DFT results

C on Hf's site near the interface of monoclinic HfO2(001) on amorphous SiO2, 0.4 Å into the monoclinic HfO2 from interface 2, at a site bonded to 7 O by r²SCAN (remark: one site in one model; a metastable level in HSE06; includes a wider rearrangement of the stack; the same calculation in HSE06 missed its lab check) → thermodynamic transition level ε(+1/0) referenced to the valence band maximum of monoclinic HfO2 0.42 eV